| Compound | System | Method | Remark | Result |
|---|---|---|---|---|
| wurtzite ZnO(10-10) hydroxylated to 3.0 terminal and 3.0 bridging OH plus 3.0 adsorbed H₂O per nm² | N atom (in C6H18N3Sn; bonded to 2 C and Sn; one of 2 alike) of the adsorbed product of the step O-H* + Sn(NMe2)4 → O-Sn(NMe2)3* + HNMe2, 0.75 nm⁻² coverage | r2SCAN+rVV10 | the product may have lower forms | N-C bond length (min) 1.44 Å; max. N-C bond distance 1.45 Å; N-Sn bond distance 2.06 Å; height above the topmost non-hydrogen atom of the adsorbate-free surface 2.5 Å |
| bare C54-phase TiSi₂(001) | N atom (bonded to 2 C and Hf, and to Ti of the surface; one of 2 alike) of intact adsorbed HfCp(NMe2)3, 0.64 nm⁻² coverage | r2SCAN+rVV10 | the thin slab distorts; the surface is metastable, as it has a lower form; partly dissociated, with a bond stretched by over 18%; at best metastable, as a reacted form is lower | N-C bond length (min) 1.47 Å; max. N-C bond distance 1.48 Å |
| Ge(100)-(2×1) with every dimer capped by one OH and one H, the OH groups aligned on one side of the row | N atom (in C4H12NSi; bonded to 2 C and Si; accepting an H bond from O) of the adsorbed product of the step O-H* + SiH2(NEt2)2 → O-SiH2(NEt2)* + HNEt2, 0.78 nm⁻² coverage | r2SCAN+rVV10 | the product may have lower forms | N-C bond length (min) 1.47 Å; max. N-C bond distance 1.48 Å; N-Si bond distance 1.75 Å; length of the hydrogen bond accepted from oxygen, measured between H and the acceptor 1.81 Å; height above the topmost non-hydrogen atom of the adsorbate-free surface 1.7 Å |
| hydroxylated m-HfO₂(-111) with terminal and bridging OH coverages of 2.3 and 2.3 nm⁻² | N atom (bonded to 2 C and W, and to Hf of the surface; one of 2 alike) of intact adsorbed W(NtBu)2(NMe2)2, 0.57 nm⁻² coverage | r2SCAN+rVV10 | at best metastable, as a reacted form is lower | N-C bond length (min) 1.47 Å; max. N-C bond distance 1.48 Å; N-W bond distance 2.15 Å; N–Hf(surf) bond length 2.41 Å; height above the topmost non-hydrogen atom of the adsorbate-free surface 0.7 Å |
| Si0.5Ge0.5(100), with OH on each dimer's Si and H on its Ge, on alternate sides of the row | N atom (in C11H24N3Zr; bonded to 2 C and Zr; one of 2 alike) of reacted ZrCp(NMe2)3 (turned into C11H24N3Zr (with H from the slab, on O)), coverage 0.82 per nm² | r2SCAN+rVV10 | one random arrangement of the alloy; other products may be lower | N-C bond length (min) 1.43 Å; max. N-C bond distance 1.44 Å; N-Zr bond distance 2.09 Å; height above the topmost non-hydrogen atom of the adsorbate-free surface 1.4 Å |
| bare (010) β-Ga₂O₃ | N atom (in C4H12N2Si; bonded to 2 C and Si, and to Ga of the surface) of reacted SiH(NMe2)3 (split into C4H12N2Si (on Ga and O), H (on Ga) and C2H6N (on Ga)), 0.73 nm⁻² coverage | r2SCAN+rVV10 | the surface is metastable, as it has a lower form; other products may be lower | N-C bond length (min) 1.49 Å; max. N-C bond distance 1.50 Å; N-Si bond distance 1.81 Å; N–Ga(surf) bond length 1.99 Å; height above the topmost non-hydrogen atom of the adsorbate-free surface 1.5 Å |